Formula  Case  Method  Remark  Result
gaseous ScH2Br  -  ωB97X-D3(BJ)  -  molecular dipole moment 0.90 D
gaseous Hf(OSiH2OSiH2OSiH2OSiH2I)I3  -  ωB97X-D3(BJ)  -  molecular dipole moment 4.89 D
gaseous RhCl3(CO)2  -  ωB97X-D3(BJ)  -  molecular dipole moment 4.18 D
gaseous TePhCl  name: chloro(phenyl)tellurium  ωB97M-V without VV10//ωB97X-D3(BJ)  -  molecular dipole moment 2.96 D
gaseous SiH2IOCH(CH2N(CH3)2)(CH3)  -  ωB97X-D3(BJ)  -  molecular dipole moment 8.46 D
gaseous WO(PH2)F3  -  ωB97X-D3(BJ)  -  molecular dipole moment 1.15 D
gaseous HfH(MeCp)(CH3)2  -  ωB97X-D3(BJ)  -  molecular dipole moment 1.97 D
gaseous Sc(C12H19N2)(C5H5)2 (C12H19N2 has SMILES CC(C)N=C([N-]C(C)C)C1=CC=CC1)  from the P21/c crystal, 4 f.u. per primitive cell, hypothetical, assumed isostructural with the Y analogue  rev-vdW-DF2  -  molecular dipole moment 2.39 D; ⟨Sc–N⟩ 2.199 Å; ⟨Sc–C⟩ 2.507 Å
gaseous Al(CH3CH2O)F2  -  ωB97X-D3(BJ)  -  molecular dipole moment 2.44 D
gaseous RhHClF(CO)  -  ωB97X-D3(BJ)  -  molecular dipole moment 1.14 D
gaseous PtCpF3  -  ωB97X-D3(BJ)  -  molecular dipole moment 10.56 D
gaseous Ir(C2H5)(CO)4  -  ωB97X-D3(BJ)  -  molecular dipole moment 0.35 D
gaseous Mo((CH3)3CNH)F4  -  ωB97X-D3(BJ)  -  molecular dipole moment 4.12 D
gaseous Mn2(C7H12N3)2(C5H5)2 (C7H12N3 has SMILES C1CN=C2[N-]CCCN2C1)  from the solid, SG P-1, 1 formula unit in the primitive cell  rev-vdW-DF2  the crystal's bond lengths may be wrong, to judge by measurements  molecular dipole moment 0.00 D; lowest ω_harm 17 1/cm; ⟨Mn–N⟩ 2.176 Å; ⟨Mn–C⟩ 2.453 Å; mean Mn–Mn distance across the bridging ligands 2.814 Å
gaseous HfH(MeCp)2(CH3)  -  ωB97X-D3(BJ)  -  molecular dipole moment 2.00 D
gaseous W(OH)2Br3  -  ωB97X-D3(BJ)  -  molecular dipole moment 2.04 D